| Formula | Symmetry | Case | Method | Remark | Result |
|---|---|---|---|---|---|
| isolated Cl<sub>2</sub> molecule on unsupported graphene with a V<sub>6</sub> pore (one hexagon removed) lined by 6 N atoms in place of C | - | in its well within the opening | r2SCAN+rVV10 | - | in-plane dilation Δr of the opening, as the mean displacement of the closest atoms away from the guest 0.02 Å; greatest distance by which a membrane atom is displaced 0.02 Å; total magnetic moment 0.00 μ_B |
| cluster of 3 Ti atoms on adsorbate-free Si(100) in the p(2×2) buckled-dimer reconstruction | - | - | r2SCAN+rVV10 | this method missed its lab check; reactions weren't searched for, so a lower one may exist | relative energy of the surface-bond-cleaving geometry versus the lowest-lying intact geometry -0.95 eV |
| Al(CH3CH(CH2)CH3)2(dmap) adsorbed on Al-terminated θ-CuAl2(001) | - | dmap: 1-dimethylamino-2-propoxide | detailed balance with unit sticking on optB88-vdW//rev-vdW-DF2 | the same calculation in rev-vdW-DF2 missed its lab check on binding energies | common logarithm of the desorption rate coefficient k<sub>des</sub> in s⁻¹ at 200 °C -1.2; common logarithm of the desorption rate coefficient k<sub>des</sub> in s⁻¹ at 300 °C 2.3; common logarithm of the desorption rate coefficient k<sub>des</sub> in s⁻¹ at 400 °C 4.8 |
| SiCl<sub>3</sub>F* → SiCl<sub>2</sub>F* + Cl* on Ru/Si-terminated RuSi(110) with the CsCl structure | - | - | rev-vdW-DF2 | DFT didn't follow the whole path | length of the breaking Si-Cl bond in the transition state 2.12 Å; ν<sub>imag</sub> of the transition state (magnitude, slab frozen) 100 1/cm; Bader charge on the adsorbate in the transition state (net) -0.22 e; ZPE correction to the forward barrier -0.02 eV |
| O vacancy near the amorphous SiO<sub>2</sub>/amorphous InGaZnO<sub>4</sub> interface (model 2) | - | mixed Ga/In/Zn coordination (1/1/1), 2.3 Å inside a-InGaZnO<sub>4</sub> from interface 1 | TASK | one site in one model; one charge is only metastable; the glass itself may hold the carrier; the defect moves or rebonds away from this site; includes a wider rearrangement of the stack; not converged with the cell's size; an unsure charge correction; a lower structure may be missing; the same calculation in HSE06 missed its lab check | defect level (+2/0) above E<sub>V</sub> of a-InGaZnO<sub>4</sub> 2.64 eV |
| gas-phase dissociative ionization e⁻ + 2-C4F8 → CF3CFCF⁺ (rearranged) + CF3 + 2 e⁻ | - | parent molecule: (E)-octafluoro-2-butene | PBE0-D3(BJ)//ωB97X-D3(BJ) | - | 0 K thermochemical threshold energy 11.52 eV |
| amorphous In-Ga-Zn oxide (In:Ga:Zn = 2:2:1) | - | O atom (bonded to 2 In and 1 Zn at 1.91 to 2.07 Å), defect-free, quenched sample 5 | r²SCAN | such values missed their lab check; a learned potential made the glass; the sign means little, as η is near 1 | ¹⁷O NMR quadrupolar coupling parameter C_Q 4.07 MHz; electric-field-gradient (EFG) asymmetry η 0.94 |
| vacant O site in amorphous In–Ga–Zn oxide (In:Ga:Zn = 4:1:1) | - | structure 6, 174 atoms per cell, E<sub>F</sub> = E<sub>C</sub>, μ = ½E(O<sub>2</sub>) | HSE | a learned potential made the glass; not checked against measurements | min. E<sub>f</sub> over sites (charge state +2) 1.60 eV; min. E<sub>f</sub> over sites (charge state 0) 2.18 eV |
| short-circuited Pd(111)/wurtzite ZnO(0001)/Pd(111) capacitor | - | 8 cation planes in the film, lattice mismatch taken up by straining the fcc palladium, sharp-interface monodomain model | r2SCAN+rVV10 | not checked against measurements | min. principal electrode strain for lattice matching to the film (tensile > 0) 1.4 %; highest eigenvalue of the in-plane strain tensor of the electrode matched to the film (tension positive) 1.4 % |
| pristine (100) surface of TiN | - | reaction RuO4 → RuO3* + O* at a full inhibitor layer of ethanol (bound by EtOH → C2H5O* + ½ H2; 6.7 per nm²), surface cell area 1.78 nm² | optB88-vdW//r2SCAN+rVV10 | not checked against measurements; a higher saddle may lie on the way; a surface atom is drawn up, over an unknown barrier; from a constrained structure, not a true saddle | transition-state energy relative to the separated reactants -2.40 eV; ΔE<sub>TS</sub>, inhibited minus uninhibited surface, each at its best site 3.67 eV |
| amorphous oxide with a metal composition of In:Ga:Zn = 2:1:3 | - | In atom (bonded to 5 O; 3.82 Å from the defect) at interstitial H (charge +1; as a hydroxyl; nearest metals Zn at 2.4 Å, Zn at 2.4 Å, In at 2.7 Å, In at 2.8 Å and In at 2.8 Å) | HSE06 on r2SCAN geometries | such values missed their lab check, which had only other elements; a learned potential made the glass | ¹¹⁵In NQCC (C_Q) -327 MHz |
| Mo | Im-3m | H-N pair (interstitial H and interstitial N), 108-site supercell, 2.50 Å apart, sharing 2 host neighbours, H beside 4 Mo, N beside 6 Mo | PBEsol on rescaled r2SCAN geometries | not checked against measurements; the interaction reaches far, so further shells and periodic images may matter | pair binding energy (positive when binding is favorable) -0.002 eV |
| amorphous Si3N4 with 4.3 NH2 and 4.3 NH per nm² | - | reaction [C5H7O2]* + MoCl5 → Cl* + [C5H7O2]MoCl4 at a full inhibitor layer of acetylacetone (enol) (bound by Hacac + NH2* → C5H7O2* + NH3; 3.4 per nm²), 1.16 nm² cell, gas at 10 Pa | transition-state theory on optB88-vdW//r2SCAN+rVV10 | not checked against measurements; a higher saddle may lie on the way; from a constrained structure, not a true saddle; its edge-sharing tetrahedra may be unusually reactive; one patch of a glass that a learned potential made; the slab has a lower form; with estimated vibrations | log10 of the site-normalized net reaction rate in s⁻¹ at 250 °C, with competing channels neglected -26.2; log10 of the site-normalized net reaction rate in s⁻¹ at 400 °C, with competing channels neglected -20.7; log10 of the site-normalized net reaction rate in s⁻¹ at 550 °C, with competing channels neglected -17.3 |
| neutral Ga–O bond hydrolysis in Ga(OH)F(H<sub>2</sub>O)–OGa(OH)<sub>2</sub>(H<sub>2</sub>O) (Ga<sub>2</sub>O<sub>3</sub> cluster model) in water | - | hydrolysis in pure water, 3 additional explicit water molecules | ωB97M-V/C-PCM//B3LYP-D4 | this method missed its lab check; the metal has fewer neighbors than in many solids, so may react far more easily than its film; the metal may hold too few waters; ωB97M-V's barriers on metals are below measured ones; forms with a further bridge, which can be much lower, were left out | Gibbs free energy barrier at 25 °C (largest rise from the reactants or any preceding minimum) 28.7 kJ/mol; log10 of the pseudo-first-order Eyring rate constant per bond in s⁻¹ at 25 °C in pure water 7.8 |
| the Σ5 (210)[001] symmetric tilt grain boundary in C11b MoSi2 | - | - | RPBE | not checked against measurements | grain boundary energy 1.555 J/m2 |
| polar Pca2₁ phase of HfO<sub>2</sub> with 3.12 cat.% Ca and compensating vacancies on 1.56% of O sites | - | (001) film, 0% biaxial strain, Hf<sub>31</sub>CaO<sub>63</sub> SQS cell, single domain, axis 1 = long axis, axis 3 ∥ P (fluorite reference) | r2SCAN+rVV10 | - | clamped-ion contribution to the piezoelectric constant e33 0.58 C/m²; relaxed-ion minus clamped-ion piezoelectric constant e33 -1.88 C/m²; C33 at fixed internal atomic coordinates 444 GPa |
| clean InP(001)-2×4 with mixed dimers | - | reaction In(CH3)3(g) → In(CH3)2* + CH3* (dissociative adsorption; In(CH3)2 goes to the P atom and CH3 to the In atom) at the two atoms of one dimer (bare In and bare P), 2.77 nm² cell | HSE06-D3(BJ)//r2SCAN+rVV10 | not checked against measurements | ΔE<sub>ads</sub> before reaction (negative if bound) -1.08 eV; energy change on going from the separated reactants to the product -1.50 eV |
| wurtzite-type GaN with beryllium substituted on 8.33% and zirconium on 8.33% of the cation sites | - | single-domain, fully relaxed Ga<sub>40</sub>Be<sub>4</sub>Zr<sub>4</sub>N<sub>48</sub> supercell, one special quasi-random structure | r²SCAN | the same calculation in r2SCAN+rVV10 missed its lab check | d<sub>33</sub> 3.9 pm/V; d<sub>31</sub> -1.8 pm/V; d<sub>15</sub> -2.9 pm/V; film piezoelectric modulus d33,f under substrate clamping, along c 2.83 pm/V |
| fluorinated monoclinic ZrO<sub>2</sub>(-111) surface at a F coverage of 18.0 nm⁻² | - | ligand transfer F* + GeCl4 → Cl* + GeFCl3, which hands Cl to a top Zr atom (originally bonded to 5 F and 3 O), 1.33 nm² supercell | HSE06-D3(BJ)//r2SCAN+rVV10 | not checked against measurements; the starting site has a lower form; the surface is metastable, as it has a lower form | adsorption energy of the reactant in the initial state, negative when bound -0.61 eV; ΔE (separated reactants → separated products) 0.45 eV; reaction energy to the adsorbed products, referenced to the separated reactants, excluding desorption 0.19 eV; desorption energy of the product molecule 0.27 eV |
| scandium-doped wurtzite AlN (16.7% of cation sites) | - | (0001) film, biaxial strain ε = 0%, one quasi-random cation arrangement in an Al<sub>40</sub>Sc<sub>8</sub>N<sub>48</sub> cell | GGA-PBEsol | not checked against measurements | low-frequency dielectric constant for E ⊥ c, clamped cell 9.14; ε<sub>33</sub>^S (static) 11.66 |
| amorphous oxide with a metal composition of In:Ga:Zn = 5:1:3 | - | O atom (bonded to 2 In, 1 Ga and 1 Zn; 3.07 Å from the defect) at an O vacancy (charge 0; the missing O was bonded to 1 Ga and 2 Zn; nearest metals Ga at 1.6 Å, Zn at 1.7 Å, Zn at 1.7 Å, Zn at 3.0 Å and Zn at 3.2 Å) | r²SCAN | such values missed their lab check; a learned potential made the glass | ¹⁷O NMR quadrupolar coupling parameter C_Q 3.16 MHz; electric-field-gradient (EFG) asymmetry η 0.42 |
| polar orthorhombic (Pca21) ZrO2 with La on 12.5% of the cation sites and compensating vacancies on 3.12% of the O sites, with the dopants filling adjacent cation planes in turn, normal to the polar phase's a axis | - | stress-free, Zr28La4O62 cell | r2SCAN+rVV10 | not checked against measurements; a more distorted form of the stress-free polar phase is lower | lattice parameter a 5.302 Å; b-axis lattice constant 5.148 Å; c-axis lattice constant 5.149 Å |
| the reaction CH3OH* → CH3* + OH* on Si-terminated TaSi2(10-12) | - | - | r2SCAN+rVV10//rev-vdW-DF2 | the same calculation in rev-vdW-DF2 missed its lab check; a structure isn't fully relaxed; a lower path, on which other bonds change too, may exist | reaction barrier measured from the adsorbed reactant 1.01 eV; transition-state energy referenced to the vapour-phase reactant 0.33 eV |
| W | Im-3m | randomly placed Si atoms on W sites, 6.0 per 100 lattice sites, atoms at rest, averaged over directions | r2SCAN + Kubo-Greenwood on PBEsol geometries | not checked against measurements; spin-orbit coupling, which is left out, would probably raise it | residual (zero-temperature) resistivity 69.9 μΩ-cm; specific residual resistivity of the defects ρ<sub>0</sub>/c 12 μΩ cm per % of sites |